Computed values

crystal & system & method & remark & result \\
\hline
a-Ga$_{2}$O$_{3}$ & Ga atom (bonded to 4 O; 3.81 Å from the defect) at an O vacancy holding one H (charge +1; as H on metal; the missing O was bonded to 3 Ga; nearest metals Ga at 1.8 Å, Ga at 1.8 Å, Ga at 2.6 Å, Ga at 3.1 Å and Ga at 3.4 Å) & HSE06 on r²SCAN geometries & such values missed their lab check; a learned potential made the glass & ⁷¹Ga quadrupole coupling constant (C_Q) -14.7 MHz \\
amorphous indium gallium zinc oxide with an atomic ratio of In:Ga:Zn = 2:2:1 & Ga atom (bonded to 4 O; 3.23 Å from the defect) at interstitial H (charge +1; as a hydroxyl; nearest metals Ga at 2.3 Å, Zn at 2.6 Å, Ga at 2.9 Å, In at 3.1 Å and Ga at 3.2 Å) & r²SCAN & such values missed their lab check; a learned potential made the glass; includes a lasting rearrangement of the glass & ⁷¹Ga quadrupole coupling constant (C_Q) 22.4 MHz; quadrupolar asymmetry 0.84 \\
a-InGaZnO$_{4}$ (low density, 4.75 g/cc) & Ga atom (bonded to 5 O at 1.90 to 1.99 Å), pristine structure from quench run 5 & r²SCAN with semicore states & such values missed their lab check; a learned potential made the glass & ⁷¹Ga quadrupole coupling constant (C_Q) 11.9 MHz \\
amorphous indium gallium zinc oxide with an atomic ratio of In:Ga:Zn = 2:1:1 & Ga atom (bonded to 4 O; 3.71 Å from the defect) at an O vacancy holding one H (charge +1; as H on metal; the missing O was bonded to 1 In, 1 Ga and 1 Zn; nearest metals Ga at 1.8 Å, In at 2.3 Å, Zn at 2.6 Å, Ga at 3.3 Å and Zn at 3.5 Å) & r²SCAN & such values missed their lab check; a learned potential made the glass; the sign means little, as η is near 1 & ⁷¹Ga quadrupole coupling constant (C_Q) 12.7 MHz; quadrupolar asymmetry 0.97 \\
amorphous indium gallium zinc oxide with an atomic ratio of In:Ga:Zn = 1:3:2 & Ga atom (with a share of the trapped electrons; neighbours O at 1.87, 1.91 and 1.97 Å; nearest metal Ga at 2.54 Å; 3.46 Å from the defect) at interstitial H (charge -1; as a hydroxyl; nearest metals Ga at 2.4 Å, In at 2.7 Å, In at 2.8 Å, Ga at 3.1 Å and Zn at 3.4 Å) & HSE06 on r²SCAN geometries & such values missed their lab check; a learned potential made the glass; metals trap two of the electrons, and in HSE06 such forms are almost never as stable as charge +1; the sign means little, as η is near 1 & ⁷¹Ga quadrupole coupling constant (C_Q) 18.8 MHz; quadrupolar asymmetry 0.95 \\
amorphous indium gallium zinc oxide with an atomic ratio of In:Ga:Zn = 1:2:1 & Ga atom (bonded to 4 O; 2.75 Å from the defect) at interstitial H (charge -1; as a hydroxyl; nearest metals Ga at 2.4 Å, Zn at 2.5 Å, Zn at 2.5 Å, In at 2.6 Å and Ga at 2.8 Å) & LAK on r²SCAN geometries & such values missed their lab check; a learned potential made the glass; metals trap two of the electrons, and in HSE06 such forms are almost never as stable as charge +1 & ⁷¹Ga quadrupole coupling constant (C_Q) 26.9 MHz \\
amorphous Ga-Zn oxide (Ga:Zn = 5:1) & Ga atom (bonded to 4 O; 3.50 Å from the defect) at interstitial H (charge -1; as a hydroxyl; nearest metals Ga at 2.3 Å, Ga at 2.4 Å, Ga at 2.4 Å, Ga at 2.9 Å and Ga at 3.0 Å) & HSE06 on r²SCAN geometries & such values missed their lab check; a learned potential made the glass; metals trap two of the electrons, and in HSE06 such forms are almost never as stable as charge +1 & ⁷¹Ga quadrupole coupling constant (C_Q) 34.9 MHz \\
amorphous indium gallium zinc oxide with an atomic ratio of In:Ga:Zn = 5:1:6 & Ga atom (bonded to 5 O at 1.86 to 2.14 Å), pristine structure from quench run 2 & HSE06 on r²SCAN geometries & such values missed their lab check; a learned potential made the glass & ⁷¹Ga quadrupole coupling constant (C_Q) -23.6 MHz \\